Computed values

low-density a-InGaZnO<sub>4</sub> model with ρ = 5.24 g·cm⁻³, O atom (bonded to 3 In; 3.40 Å from the defect) at interstitial H (charge +1; as a hydroxyl; nearest metals Zn at 2.5 Å, Zn at 2.5 Å, In at 2.8 Å, In at 2.8 Å and Ga at 2.9 Å) by HSE06 on r2SCAN geometries (remark: such values missed their lab check; a learned potential made the glass; includes a lasting rearrangement of the glass) → C_Q(¹⁷O) 3.56 MHz